Calculated properties

At the r2SCAN level, the P2Pd(31-1) surface in No. 15 shows a surface energy per unit area of 1.3 J/m^2.
According to r2SCAN, the (100) surface of PdCd in P4/mmm has a surface energy per unit area of 1.3 J/m^2.
At the r2SCAN level, the (021) surface of HoPdGe in Imm2 shows a surface energy per unit area of 1.4 J/m^2.
According to r2SCAN+rVV10, the (100) surface of Y4CuSe3 in I4/mmm has a surface energy per unit area of 0.8 J/m^2.
At the r2SCAN+rVV10 level, the (0001) surface of Zn2HfS4 in P-3m1 (another cut) shows a surface energy per unit area of 0.4 J/m^2.
At the r2SCAN level, the (0001) surface of TiAlB4 in P6/mmm (another cut) shows a surface energy per unit area of 2.0 J/m^2.
At the r2SCAN+rVV10 level, the CsLaSSe(0001) surface in No. 156 shows a surface energy per unit area of 0.5 J/m^2.
According to r2SCAN+rVV10, the F7Pb2Tl(001) surface in No. 12 has a surface energy per unit area of 0.5 J/m^2.
At the PBE level, the (001) surface plane of příbramite (CuSbSe2) in No. 62 shows a surface energy per unit area of 0.1 J/m^2.
According to r2SCAN, the NaCl-type OSr(100) surface has a surface energy per unit area of 0.6 J/m^2.
According to r2SCAN+rVV10, the Cs2CuHSe2(100) surface in No. 12 has a surface energy per unit area of 0.1 J/m^2.
According to r2SCAN+rVV10, the (110) surface of Rb3ScAs2 in Ibam has a surface energy per unit area of 0.4 J/m^2.
According to PBE, the (0001) surface of Ba3Al5 in P63/mmc (another cut) has a surface energy per unit area of 0.5 J/m^2.
At the r2SCAN+rVV10 level, the C6Cs(0001) surface in No. 194 (another cut) shows a surface energy per unit area of 0.4 J/m^2.
At the r2SCAN+rVV10 level, the (100) surface of AcBO3 in P21/m shows a surface energy per unit area of 0.9 J/m^2.
According to PBE, the (001) surface of KRh2Pb2 in I4/mmm has a surface energy per unit area of 0.3 J/m^2.
According to r2SCAN+rVV10, the ClIn(112) surface in No. 63 has a surface energy per unit area of 0.2 J/m^2.
At the r2SCAN+rVV10 level, the Ge2Os(10-1) surface in No. 12 shows a surface energy per unit area of 1.5 J/m^2.
According to r2SCAN, the L12 InLa3(211) surface in No. 221 has a surface energy per unit area of 0.9 J/m^2.
According to r2SCAN+rVV10, the BePtSr(110) surface in No. 198 has a surface energy per unit area of 0.9 J/m^2.
According to PBE, the GeLaPt(112) surface in No. 109 has a surface energy per unit area of 0.9 J/m^2.
According to PBE, the (001) surface of Th2GeS in P4/nmm has a surface energy per unit area of 0.8 J/m^2.
At the r2SCAN level, the GePtRh(100) surface in No. 62 shows a surface energy per unit area of 1.7 J/m^2.
According to r2SCAN, the (331) surface of NiGaSi in F-43m (no spin) has a surface energy per unit area of 1.5 J/m^2.
At the PBE level, the PtV5(0001) surface in No. 164 shows a surface energy per unit area of 2.6 J/m^2.
According to r2SCAN, the filled skutterudite Ge12NdPt4(301) surface has a surface energy per unit area of 1.0 J/m^2.
According to PBE, the CsOsSn4(001) surface in No. 140 (another cut) has a surface energy per unit area of 0.3 J/m^2.
According to PBE, the (20-21) surface of ZrTe in P-6m2 has a surface energy per unit area of 1.1 J/m^2.
According to r2SCAN+rVV10, the Rh3Th(110) surface in No. 221 has a surface energy per unit area of 2.2 J/m^2.
At the r2SCAN level, the GaPt(110) surface in No. 221 shows a surface energy per unit area of 0.7 J/m^2.
At the PBE level, the Hf3Os(110) surface in No. 221 (another cut) (remark: perhaps lowered by a distortion) shows a surface energy per unit area of 1.7 J/m^2.
At the r2SCAN level, the Li2O2Sr(01-13) surface in No. 164 shows a surface energy per unit area of 0.5 J/m^2.